## K3Mo2O7Br in P6_3/mmc
r2SCAN results
⟨q_Bader⟩(K): 0.88 e
⟨q_Bader⟩(Mo): 2.69 e
⟨q_Bader⟩(O): -1.03 e
⟨q_Bader⟩(Br): -0.81 e

## intermetallic Ti6TaIn5 in Cmmm
r2SCAN results
n(In 5p) per atom summed over filled states: 2.5
barycentre of the filled part of the In 5p band referenced to the Fermi energy: -2.97 eV

## ordered K2.5Na0.5P in P6_3/mmc
r²SCAN + SOC results
valence-band spin splitting: 0.00 meV
valence-band spin-splitting coefficient α: 0.00 eV Å
spin splitting of the conduction band: 0.00 meV
coefficient α of the linear-in-k spin splitting in the conduction band: 0.00 eV Å

## MnNiRhSn in I-4m2
r2SCAN results
saturation magnetization: 0.96 T
spin polarization at E_F: 15 %
lab value: MnNiRhSn (L2_1 Heusler, Fm-3m): saturation moment per atom 1.01 μB

## intermetallic SrLaMg10 in Pmmm
r2SCAN results
principal EFG component V_zz at the Sr site: 0.85 ×10²¹ V/m²
asymmetry parameter η of the Sr EFG tensor: 0.83
abs(C_Q) for Sr: 6.25 MHz
frequency of the uppermost Sr NQR line: 0.981 MHz
principal EFG component V_zz at the La site: 1.24 ×10²¹ V/m²
asymmetry parameter η of the La EFG tensor: 0.06

## baryte (barium sulfate)
r2SCAN results
⟨q_Bader⟩(Ba): 1.73 e
⟨q_Bader⟩(S): 4.07 e
⟨q_Bader⟩(O): -1.45 e

## intermetallic VCr5 in Cmmm
r2SCAN results
total magnetic moment per atom: 0.07 μB/atom

## C3H2F3N3S in P21/c
r²SCAN+rVV10 results
electron effective mass m_e* along the b direction: 10 m_e
effective electron mass at 16° to the ab-plane normal: 16 m_e
electron effective mass along a direction 16° from [100]: 16 m_e

## intermetallic MnPt6Al5 in C2/m
r2SCAN results
remark: metallic, and in good metals electrons carry most of the heat
B/G ratio: 3.34
longitudinal acoustic velocity: 4.60 km/s
speed of sound (transverse waves): 2.13 km/s
mean sound velocity v_m: 2.39 km/s
Debye temperature (Θ_D): 292 K
minimum lattice contribution to the thermal conductivity: 0.83 W m-1 K-1

## intermetallic Ti2Pt9Cu in P4/mmm
r2SCAN results
bare plasma frequency ω_pl: 4.19 eV
root-mean-square Fermi velocity: 3.49 ×10⁵ m/s
ρ_0 × λ: 10.8 ×10⁻¹⁶ Ω m²
minimum plasma frequency: 3.81 eV
largest principal plasma frequency: 4.37 eV
ρ × λ (best axis): 9.59 ×10⁻¹⁶ Ω m²

## intermetallic Y2PtZn3 in Pmm2
r2SCAN results
bare plasma frequency ω_pl: 4.45 eV
root-mean-square Fermi velocity: 5.26 ×10⁵ m/s
ρ_0 × λ: 13.7 ×10⁻¹⁶ Ω m²
minimum plasma frequency: 4.08 eV
largest principal plasma frequency: 5.00 eV
ρ × λ (best axis): 10.9 ×10⁻¹⁶ Ω m²

## intermetallic La3Mg2Ag in P4/mmm
r2SCAN results
volume dependence of the magnetic moment, ∂ln m/∂ln V: 2.74
modulus of hydrostatic compression: 39.6 GPa

## ScPSe3 in R-3
r²SCAN+rVV10 results
unscreened free-electron (Drude) plasma energy: 2.05 eV
smallest principal value of unscreened ħω_p: 0.70 eV
lowest plasmon energy: 1.64 eV
optical transparency window width ΔE above the plasmon: 0.00 eV
percentage of solar radiation absorbed by an opaque slab: 67 %
visible transmittance T_vis at a film thickness of 10 nm: 76 %

## CoMn2SiO4 in Cm
HSE06 results
largest absolute integrated magnetization in any Mn atomic sphere: 4.04 μB
largest absolute integrated magnetization in any Co atomic sphere: 1.81 μB

## Sc2Cu2Ga3 in Cmcm
r2SCAN results
lightness in the CIE L*a*b* color space: 79
CIELAB a* (+ red, − green): -3
CIELAB b*: 11
chroma (C*_ab): 12

## Cs3BaPb2F9 (cesium barium lead fluoride) in P-3m1
r2SCAN results
m_e* (DOS): 2.3 m_e
effective density of states at the conduction band edge at room temperature: 9e+19 per cm³
energy difference between the first and second conduction bands: 0.09 eV
effective mass of holes: 0.86 m_e
m_h* (DOS): 0.81 m_e
effective valence band density of states (300 K): 1.8e+19 per cm³

## intermetallic Ti2Pt9Al in P4/mmm
r2SCAN results
imaginary part of the interband dielectric function at 3 eV: 28
imaginary part of the interband dielectric function at 5 eV: 7.0

## intermetallic Ca3Ni4Zn2 in C2/m
r2SCAN results
imaginary part of the interband dielectric function at 3 eV: 8.8
imaginary part of the interband dielectric function at 5 eV: 3.1

## Sc3Co2ZnIn3 in P-6
r2SCAN results
principal EFG component V_zz at the Sc site: 1.34 ×10²¹ V/m²
asymmetry parameter η of the Sc EFG tensor: 0.24
abs(C_Q) for Sc: 7.15 MHz
frequency of the uppermost Sc NQR line: 1.52 MHz
principal EFG component V_zz at the Zn site: 5.06 ×10²¹ V/m²
asymmetry parameter η of the Zn EFG tensor: 0.00

## DyAgSb2 (dysprosium silver antimonide) in P4/nmm
r2SCAN results
distance between the nearest silver and antimony atoms: 2.88 Å
d_NN(Sb–Sb): 3.03 Å
distance between the nearest dysprosium and antimony atoms: 3.16 Å

## monosodium phosphate in P2_1/c
r2SCAN results
calculated VBM–CBM gap: 6.10 eV

## La3RhIn3Ge2 (lanthanum rhodium indium germanide) in P-62m
r2SCAN results
DOS(E_F): 0.34 per eV per atom

## Cs3KMg2Cl8 (cesium potassium magnesium chloride) in P-3m1
r²SCAN+rVV10 results
n(Cs 5p) per atom summed over filled states: 6.0
barycentre of the filled part of the Cs 5p band referenced to the valence band edge E_v: -5.92 eV
n(K 3p) per atom summed over filled states: 6.0
barycentre of the filled part of the K 3p band referenced to the valence band edge E_v: -10.90 eV
n(Cl 3p) per atom summed over filled states: 5.8
barycentre of the filled part of the Cl 3p band referenced to the valence band edge E_v: -0.82 eV

## W2NCl9 in P21/c
r²SCAN+rVV10 results
⟨q_Bader⟩(W): 2.52 e
⟨q_Bader⟩(N): -1.05 e
⟨q_Bader⟩(Cl): -0.44 e